formula & symmetry & case & functional & remark & result \\
\hline
HfSiO4 & I41/amd & Ti on Hf's site, charge -2, spin 1, about Cs symmetry, nucleus: Ti with 8 O at 2.12 to 2.71 Å, part of the defect and with the most spin & DD-PBE0 on HSE06 geometries & - & Voronoi spin population of the atom 1.747 electrons \\
amorphous indium gallium zinc oxide with an atomic ratio of In:Ga:Zn = 1:3:6 & - & O atom (bonded to 2 Ga and 1 Zn; 3.31 Å from the defect) at interstitial H (charge -1; as H on metal; nearest metals Zn at 1.6 Å, Zn at 1.7 Å, Zn at 2.8 Å, Zn at 2.8 Å and Ga at 2.9 Å) & DFT-r2SCAN & such values missed their lab check; a learned potential made the glass; usually not the lowest form at this charge; includes a lasting rearrangement of the glass; the sign means little, as η is near 1 & ¹⁷O quadrupole coupling constant (C_Q) 4.42 MHz; asymmetry η$_Q$ of the quadrupole coupling tensor 0.96 \\
rutile SnO$_2$ & P4$_2$/mnm & nitrogen at the oxygen position neighboring an interstitial hydrogen atom, charge 0, Cs symmetry, local vibrational mode: the 2nd highest of 4, a bend or wag of H across its bond to N & DFT-r2SCAN & - & mode frequency (harmonic) 1222 1/cm; harmonic frequency with the defect's H replaced by D 901 1/cm; harmonic LVM frequency (defect nitrogen as ¹⁵N instead of ¹⁴N) 1220 1/cm \\
aminated monoclinic HfO2(001), with 3.8 bridging NH2 and 3.8 bridging OH per nm² & - & surface N atom (bonded to 3 H and Hf; donating an H bond to O; 0.9 Å above the adsorbate-free surface's top heavy atom) beside reacted HCOOH (split into CHO2 (on Hf) and H (on N)), coverage 0.95 per nm² & r2SCAN+rVV10 & the surface is metastable, as it has a lower form; other products may be lower & length of the shortest nitrogen–hydrogen bond 1.01 angstrom; longest N-H bond distance 1.02 angstrom; internuclear distance of the nitrogen-hafnium bond 2.41 angstrom; H-to-acceptor separation in the H bond donated to oxygen 2.25 angstrom \\
AlN(0001) with a 3:4 ratio of adsorbed F to top-layer Al & - & Ga atom (in C2H6Ga; bonded to 2 C, and to 2 F of the surface) of reacted GaMe3 (split into C2H6Ga (on Al and F) and CH3 (on Al)), coverage 1.00 per nm² & PBEsol ΔSCF on r2SCAN+rVV10 geometries & its lab check passed, but had no case like this; the slab has an unscreened polarization field; the slab's own field lowers the top's lines by roughly 0.55 eV against the substrate's; its calibration, in a metal, may not carry over; other products may be lower & E$_B$(Ga 2p3/2) (adsorbate-free surface E$_{vac}$ = 0, calibrated to one experimental line) 1124.27 eV \\
hexagonal GaN & - & iron at the gallium position neighboring indium at the gallium position, charge +1, spin 2, about Cs symmetry, nucleus: In with 4 N at 2.09 to 2.16 Å, part of the defect, 3.2 Å from the atom with the most spin & DFT-HSE06 & - & quadrupolar coupling constant C$_Q$ of ¹¹⁵In 147 MHz; asymmetry of the EFG tensor 0.32; Voronoi spin population of the atom 0.005 electrons; s-projected spin magnetization within the atom's PAW sphere 0.005 electrons; d contribution to the site's PAW-sphere spin magnetisation -0.002 electrons \\
an extra O atom in amorphous Pd80Si20 & - & mean over cells, most stable site half filled in equilibrium with ideal triplet O2 gas & RPBE on rescaled r2SCAN geometries & not checked against measurements; a learned potential made the glass & log10 gas pressure (bar, 25 °C) -4.1; log10 gas pressure (bar, 100 °C) -1.5; log10 gas pressure (bar, 400 °C) 3.0 \\
wurtzite-phase GaN (0001) layer between two grounded N-terminated VN (111) contacts & - & 8 cation planes thick, rock-salt VN strained to fit the film, abrupt single-domain model & r2SCAN+rVV10 & not checked against measurements; an electrode reconstructed; sensitive to spin & internal electric field along the film normal (positive along the polarization) 1.8 MV/cm \\
TiN/o-HfO$_2$/TiN stack in short circuit ((001)-oriented Pca2_1 film, Ti-terminated (111) electrodes) & - & 8 cation planes thick, rock-salt TiN strained to fit the film, abrupt single-domain model, polarization counted from cubic fluorite, with 1 O removed for each outermost cation at its top interface, polarized toward the top interface & PBEsol on r2SCAN+rVV10 geometries & not checked against measurements & internal electric field along the film normal (positive along the polarization) -3.1 MV/cm \\
gas-phase reaction MoCl$_4$ + PH$_3$ → Mo(PH$_2$)Cl$_3$ + HCl & - & - & ωB97M-V//ωB97X-D3(BJ) & this method missed its lab check on transition metals' reaction enthalpies & molar reaction enthalpy Δ$_r$H at T = 298 K 63.0 kJ/mol; Gibbs free energy of reaction at 100 °C and 1 bar 57.6 kJ/mol; Gibbs free energy of reaction at 200 °C and 1 bar 56.0 kJ/mol; Gibbs free energy of reaction at 300 °C and 1 bar 54.2 kJ/mol; Gibbs free energy of reaction at 400 °C and 1 bar 52.2 kJ/mol \\
RhAl & Pm-3m & Pt on Rh's site & PBEsol on r2SCAN geometries & not checked against measurements & Pt impurity formation energy, referenced to bulk Pt and bulk Rh 0.50 eV \\
amorphous InGaZnO$_4$ surface model (OH coverage = 6.9 nm⁻²) & - & band of the O-H stretch of OH bonded to Ga and In (one mode per cell) at the reacting site after the step O-SiH2(NHtBu)* + H2O → O-SiH2(OH)* + tBuNH2 (earlier: SiH2(NHtBu)2 binds at O-H and loses NHtBu as tBuNH2), 1.2 nm² cell & r2SCAN+rVV10 & not checked against measurements; one small patch, and a learned potential made the glass; the product may have lower forms & IR intensity per cell with the field normal to the surface 16 km/mol \\